Simulation summary

A loss peak (mostly the O-H stretch of hydrogen-bonded OH bonded to Si) in the infrared difference spectrum (after less before, reacting groups only, field normal to the surface, 20 cm-1 line width) of the step O-H* + O-Ru(EtCp)* → (O)2Ru* + EtCpH (earlier: Ru(EtCp)(dmpd) binds at O-H and loses dmpd as Hdmpd; dmpd = 2,4-dimethylpentadienyl) on amorphous SiO2 surface with 4.1 OH groups per nm² (cell covering 1.5 square nanometres) was studied in r2SCAN+rVV10 (remark: such values missed their lab check in r2SCAN+rVV10; one small patch, and a learned potential made the glass; the product may have lower forms), where its band position (harmonic approximation) equals 2783 cm-1.

a 4-atom Sn cluster on Ru(0001), with a full layer of H in fcc hollows (lowest form found, unreacted with the surface) was studied in RPBE (remark: the same calculation in r2SCAN+rVV10 missed its lab check), where its E_bind per atom, free-atom reference (positive = stable) equals 2.80 eV and its energy cost of dividing into two surface-bound clusters with 2 and 2 atoms equals -0.02 eV.

An O atom (bonded to 1 In and 2 Ga; 2.96 Å from the defect) at an O vacancy (charge 0; the missing O was bonded to 1 In and 2 Ga; nearest metals Ga at 1.7 Å, Ga at 2.0 Å, In at 2.4 Å, In at 2.9 Å and Ga at 3.7 Å) in amorphous indium-gallium oxide (2:1 In:Ga) was studied in LAK on r2SCAN geometries (remark: such values missed their lab check; a learned potential made the glass; it may ionize in a larger cell), where its ¹⁷O NMR quadrupolar coupling parameter C_Q equals 5.25 MHz.

The reaction Zn-O + CH3OH → Zn-OCH3 + H-O of one molecule with one Zn-O bond in a-InGaZnO4 (at one 2.05 Å bond picked for a low transition state, with the attacked Zn bonded to 4 O, and the leaving O to 2 Ga and 2 Zn at angles of 99°, 113° and 126° to the bond, in the product) was studied in r2SCAN+rVV10 (remark: a learned potential made the glass; other bonds change too; the molecule falls apart with no barrier), where its q_Bader(attacked Zn) equals 1.29 e, its Bader charge q(O) of the leaving atom equals -1.33 e, its AIM charge on the oxygen atom from the reactant molecule equals -1.22 e and its partial charge (Bader) on the transferred H equals 0.65 e.

A surface Si atom (bonded to 3 Si, and to O of the adsorbate; 1.8 Å below the adsorbate-free surface's top heavy atom) beside reacted Ti(OMe)4 (turned into C4H12ClO4Ti (with Cl from the slab, on Si)) on Si(100)-(2×1), with one Cl on each dimer atom (coverage 0.85 per nm²) was studied in r2SCAN on r2SCAN+rVV10 geometries (remark: other products may be lower), where its ground-state q_Bader(Si) equals 0.91 e and its Q_Bader of Si (final state, incl. core-hole charge) equals -0.23 e.

Within PBEsol on HSE06 geometries, Ir on the Ga site in gallium arsenide (charge 0, spin 1, about Cs symmetry, nucleus: Ga with 4 As at 2.45 to 2.47 Å, 4.04 Å from the atom with the most spin, mean of 3 alike) (remark: the ground state is unsure; the isotropic part lacks core polarization) is found to have an A_iso(⁶⁹Ga) of 88.0 MHz and a b(⁶⁹Ga) (axial hf term, A∥ = a + 2b) of 2.92 MHz.

Within PBEsol ΔSCF on r2SCAN+rVV10 geometries, a C atom (in C4H12NSi; bonded to 2 H, N and C; one of 2 alike) of the adsorbed product of the step Ge-H* + SiH2(NEt2)2 → Ge-SiH2(NEt2)* + HNEt2 on Ge(100)-(2×1), with one H on each dimer atom (coverage 0.78 per nm²) (remark: its lab check passed, but had no case like this; the product may have lower forms) is found to have a C 1s core-level binding energy (CLBE, from the surface's pre-adsorption vacuum level, aligned to one measured peak) of 290.52 eV.

Within HSE, Ge on La's site next to Ge on La's site in hexagonal La2O3 in P-3m1 (charge +1, spin 1/2, about C1 symmetry, nucleus: O with 1 Ge at 1.79 Å and 2 La at 2.44 to 2.45 Å, 2.74 Å from the atom with the most spin) (remark: this charge is never the stable one) is found to have an a_iso(¹⁷O) of -43.1 MHz, an anisotropic part b of the ¹⁷O hyperfine interaction (A∥ = a_iso + 2b) of -6.68 MHz, a CQ(¹⁷O) of -4.41 MHz, a η of 0.40, an atomic spin population (Voronoi partitioning) of 0.055 electrons and a PAW-sphere s spin population of the atom of 0.005 electrons.